First-principles data

With PBEsol, we obtain for a (001)-oriented surface of Co2CuAl (C2/c, monoclinic) (thickness t = 6.2 Å) a mean nearest-neighbor separation of 2.412 Å, a distance between the top and bottom atomic planes of the slab of 4.601 Å and a closest atom–atom distance of 2.342 Å.
With WC, we obtain for a 2D form of ZnCoBr4 a largest single-site spin moment (m_max) of 2.468 μ_B.
With HSE06@PBE, we obtain for a neutral fluorine-site vacancy in RbSbF6 (R-3, rhombohedral) (supercell of 24 atoms) a calculated largest Eg near the Fermi energy of 3.462 eV, a calculated gap between the highest occupied and lowest unoccupied levels of 2.010 eV, a net spin magnetization integrated over the cell of 1 μ_B and a largest single-site spin moment (m_max) of 0.249 μ_B.
With rev-vdW-DF2, we obtain for a neutral native molybdenum interstitial in 2H-MoS2 (supercell of 24 atoms) a net spin magnetization integrated over the cell of 0.090 μ_B and a largest single-site spin moment (m_max) of 0.036 μ_B.
With r2SCAN, we obtain for a (100) slab of AuAl (thickness ≈ 13 Å, Pb substituted for the outermost Al) a work function Φ of 4.07 eV.
Calculations on a (0001)-oriented surface of hexagonal La2O3 (P-3m1, trigonal) (thickness t = 6.0 Å) with r2SCAN yield an ionisation energy of 5.79 eV.
With PBE, we obtain for a (111) slab of Ag3In (thickness ≈ 10 Å) a density of states within about 0.2 eV of the Fermi energy of 0.419 states/eV per atom.
Calculations on a 2D form of ordered GaTe0.5Se0.5 (R3m, rhombohedral) (2 layers thick) with rSCAN (remark: doubtful) yield an EA of 3.75 eV.
With PBE, we obtain for a (111) slab of Mo (thickness ≈ 10 Å, Ag substituted for the outermost Mo) a work function Φ of 4.12 eV.
Calculations on the (001) surface of α-cristobalite GeO2 (P41212) (7.3 Å film) with PBEsol yield an ionisation energy of 8.13 eV.
Calculations on LaLu5ScAlO12 (Cm, monoclinic) with PBEsol yield an atomic volume of 13.0 Å³ per atom.
Calculations on a (100)-oriented surface of HfTi5N6 (C2/m, monoclinic) (thickness t = 4.5 Å) with MACE-MPA-0 (machine-learned potential) yield an E_surf of 2.73 J m⁻².
With PBE, we obtain for a (001)-oriented surface of CoPtSi2 (P2_1, monoclinic) (thickness t = 4.8 Å) a work function Φ of 4.91 eV.
With PBE, we obtain for a 2D form of Sb2Te3 a length of lattice vector a of 4.312 Å and a distance between the outermost atomic planes of 7.410 Å.
Calculations on a neutral copper interstitial defect in ordered Mg0.5Zn0.5O (P3m1, trigonal) (32-atom cell, μi = μi(pure element)) with MACE-MPA-0+D3(BJ) (machine-learned potential) yield a defect formation enthalpy ΔHf of 3.46 eV.
Calculations on In3AlGaP3As2 (Cm, monoclinic) with HSE06@PBE yield a calculated energy gap of 1.20 eV.